A Ga atom (neighbours O at 1.80, 1.89 and 1.90 Å; H at 1.58 Å; nearest metal In at 3.05 Å; 1.58 Å from the defect) at an O vacancy holding one H (charge +1; as H on metal; the missing O was bonded to 1 In, 2 Ga and 1 Zn; nearest metals Ga at 1.7 Å, In at 2.5 Å, Ga at 2.6 Å, Zn at 2.7 Å and Ga at 3.4 Å) in low-density non-crystalline InGaZnO₄ (mass density 5.53 g/cm³) was studied in HSE06 ΔSCF on r2SCAN geometries (remark: not checked against measurements; a learned potential made the glass; without the cell's charged background, about 0.2 eV higher per unit of positive charge), where its E_B(Ga 2p) − ⟨E_B(Ga 2p, defect-free film)⟩ equals -0.31 eV.